At the HSE06 hybrid DFT level, a MoWNb(001) slab (space group C2/m) (thickness t = 9.0 Å) (remark: doubtful: it includes the strain energy of another functional's geometry) shows a surface energy per unit area of 3.34 J/m².
At the DFT (PBEsol) level, the (100) surface of CdZn4S4Se (space group I-4m2) (7.8 Å film) shows a surface energy per unit area of 0.47 J/m².
According to HSE06 hybrid DFT, a PtSnO₄(110) slab (space group I4₁md) (thickness t = 4.6 Å) has a surface energy per unit area of 1.59 J/m².
According to SOGGA, a ZrMgSb(001) slab (space group P4/nmm) (thickness t = 14.7 Å) has a surface energy per unit area of 0.70 J/m².
According to DFT (PBEsol), an AgMg₂Ca₃(110) slab (space group P4/mmm) (thickness t = 5.2 Å) has a surface energy per unit area of 0.60 J/m².
According to DFT (PBEsol), a CuSr₂O₂Br(112̄0) slab (space group R3̄m) (thickness t = 4.0 Å) has a surface energy per unit area of 0.60 J/m².
According to r2SCAN meta-GGA, an orthorhombic InAgS₂(100) slab (thickness t = 10.5 Å) has a surface energy per unit area of 0.44 J/m².
According to HSE06 hybrid DFT, a Ga₅Co₂La(100) slab (space group Immm) (thickness t = 7.9 Å) (remark: doubtful: it includes the strain energy of another functional's geometry) has a surface energy per unit area of 1.41 J/m².
According to DFT-LDA, a half-Heusler RhHfAs(110) slab (thickness t = 10.6 Å) (remark: doubtful: it includes the strain energy of another functional's geometry) has a surface energy per unit area of 2.05 J/m².
According to MACE-MPA-0 (machine-learned potential), a SnNb₂(001) slab (space group I4/mmm) (thickness t = 9.1 Å) has a surface energy per unit area of 2.75 J/m².
According to MEAM (force field), the (100) surface of CrFe5Ni6 (space group C2/m) (12.1 Å film) has a surface energy per unit area of 1.93 J/m².
At the PET-OMat-S (machine-learned potential) level, a Ga₂AuSc₃(110) slab (space group P4/mmm) (thickness t = 7.2 Å) shows a surface energy per unit area of 1.09 J/m².
At the r2SCAN meta-GGA level, a SnGa₆(101) slab (space group P4/nbm) (thickness t = 9.4 Å) shows a surface energy per unit area of 0.48 J/m².
At the MACE-MPA-0 (machine-learned potential) level, the (10-10) surface of Ca3Bi2Sb (space group P63/mcm) (14.3 Å film) shows a surface energy per unit area of 0.57 J/m².
At the OFR2 level, an In₃Pd₂Sc₃(101̄0) slab (space group P6̄2m) (thickness t = 19.2 Å) (remark: doubtful: it includes the strain energy of another functional's geometry) shows a surface energy per unit area of 1.54 J/m².
At the Stillinger-Weber (force field) level, the (11-20) surface of CdS (space group R3m) (8.2 Å film) shows a surface energy per unit area of 0.92 J/m².
At the SevenNet-0 (machine-learned potential) level, an ordered Mg₀.₈Zn₀.₂Y(110) slab (space group P4/mmm) (thickness t = 10.3 Å) shows a surface energy per unit area of 0.66 J/m².
At the r2SCAN meta-GGA level, the (10-10) surface of Mg3La3AuIn2 (space group P-62m) (13.3 Å film) shows a surface energy per unit area of 1.06 J/m².
According to DFT (PBEsol), an Al₇Mg₂Ca₃(100) slab (space group C2/m) (thickness t = 13.8 Å) has a surface energy per unit area of 0.92 J/m².
At the PET-OMAD-S (machine-learned potential) level, a GaAg₂AuLa₄(101̄0) slab (space group R3̄m) (thickness t = 6.1 Å) shows a surface energy per unit area of 0.82 J/m².
At the optB88-vdW level, a Ga₂Pt₄Sr(001) slab (space group P4₂/mnm) (thickness t = 4.0 Å) (remark: doubtful: it includes the strain energy of another functional's geometry) shows a surface energy per unit area of 1.46 J/m².
According to DFT (PBEsol), the (001) surface of HfFe4Ge6 (space group I-42m) (13.0 Å film) has a surface energy per unit area of 2.14 J/m².
At the HSE06 hybrid DFT level, an AlInScN₃(010) slab (space group C2/c) (thickness t = 14.0 Å) (remark: doubtful: it includes the strain energy of another functional's geometry) shows a surface energy per unit area of 2.32 J/m².
At the r²SCAN+SOC level, an In₈Mg(001) slab (space group I4/mmm) (thickness t = 4.9 Å) shows a surface energy per unit area of 0.44 J/m².